Calculated properties

Task: estimate the DFT-r2SCAN result for SnAgPd2 (Pmmm, no. 47).
Answer: average DOS within approximately ±0.4 eV of the Fermi level 0.463 states/eV per atom